Calculated properties

* HfTi3Fe2Pd3Sn4 (space group P42mc): DFT-r2SCAN shear modulus 58 GPa, elastic modulus 151 GPa
* hexagonal Y2Cu5Bi (space group P-6m2): DFT-r2SCAN enthalpy of formation -0.22 eV per atom
* rhombohedral MgZr2SnO6 (space group R-3): r²SCAN+rVV10 enthalpy of formation -3.04 eV per atom
* Sr2IrO5 (space group Pna21): DFT-r2SCAN density 6.82 g/cm3, energy relative to competing phases -3 meV/atom, cohesive energy 5.19 eV per atom
* tetragonal Co3Si5 (space group P-4n2): DFT-r2SCAN V/N 11.8 Å³/atom
* Cs3OI (space group Pm-3m): DFT-r2SCAN shear modulus 9 GPa, elastic modulus 24 GPa
* triclinic Mg3Co9Si16O39(CN)F9 (space group P1): r²SCAN+U+rVV10 (remark: the magnetic order is undecided) μ0M 0.34 T, energy of the lowest non-ferromagnetic order relative to the ferromagnetic state 0.0 meV per magnetic atom
* double perovskite NiMnIn2O6: r²SCAN+U enthalpy of formation -1.75 eV per atom
* trigonal GaCrMoTe4 (space group P3): r²SCAN+rVV10 enthalpy of formation -0.31 eV per atom
* Ge3N4 (space group I-43d): DFT-HSE06 computed minimum direct band gap 3.46 eV
* Zr2AlSb2 (space group P1): r²SCAN+rVV10 enthalpy of formation -0.67 eV per atom
* orthorhombic La3Co2Pd18Si6 (space group Immm): DFT-r2SCAN (remark: the magnetic order is undecided) maximum on-site magnetic moment 1.83 Bohr magnetons, μ0M 0.00 T, abs(P(EF)) 0.00 %, energy of the lowest non-ferromagnetic order relative to the ferromagnetic state -3 meV per magnetic atom
* Ta2MoN5 (space group Cmcm): DFT-r2SCAN (remark: the magnetic order is undecided) net magnetization 0.00 Bohr magnetons per atom
* rhombohedral NiMnO3 (space group R3c): DFT-r2SCAN enthalpy of formation -1.68 eV per atom
* cubic ScSiO3 (space group Fd-3m): DFT-r2SCAN net magnetization 0.00 Bohr magnetons per atom
* orthorhombic Al4CON2 (space group Pmn21): DFT-r2SCAN K0 186 GPa
* monoclinic niobium diphosphide (space group C2/m): DFT-r2SCAN shear modulus 111.2 GPa, elastic modulus 271 GPa
* AgTiVO5 (space group Pna21): DFT-r2SCAN enthalpy of formation -2.36 eV per atom
* Na4Ba8IBr3O24 (space group Pm-3m): diffusion Monte Carlo on cohesion (with LDA's fixed nodes) DMC atomization energy per atom 3.87 eV per atom
* orthorhombic CuHgO2 (space group Imma): r²SCAN+rVV10 maximum on-site magnetic moment 0.61 Bohr magnetons, μ0M 0.00 T, energy of the lowest non-ferromagnetic order relative to the ferromagnetic state -18.3 meV per magnetic atom
* trigonal CBi2 (space group P-3): r²SCAN+rVV10 V/N 26.6 Å³/atom
* Pt3P7 (space group Pc): r²SCAN+rVV10 computed minimum direct band gap 1.08 eV
* tetragonal Li3Be2(PO4)F4 (space group I-4), (101) slab: DFT-r2SCAN surface energy per unit area 0.55 J/m2
* hexagonal Mn6InSb (space group P-6m2): DFT-r2SCAN V/N 16.9 Å³/atom